When Ti on Si's site (2.6 Å into the amorphous SiO2 from the electrode's outer plane; nearest its centre are Ti at 0.0 Å, O at 1.8 Å and O at 1.8 Å) in a stack of amorphous SiO2 sandwiched between Ru(0001) electrodes with 1.1 additional O atoms/nm² is calculated with PBEsol on r²SCAN geometries (remark: atoms' shifts narrowly missed their lab check; one small model of the interface), the defect-induced Ru 3d BE shift in the initial-state approximation (one atom, 4.1 Å from the defect center) is 0.06 eV, the defect-induced O 1s BE shift without final-state effects (one atom 4.2 Å from the defect center, lower signed value of the 2 site types there) is -0.21 eV, the defect-induced initial-state O 1s binding-energy shift for one atom 4.2 Å from the defect center (higher-valued of 2 site types at that distance) is -0.11 eV and the defect-induced Ru 3d BE shift in the initial-state approximation (one atom, 4.3 Å from the defect center) is -0.03 eV.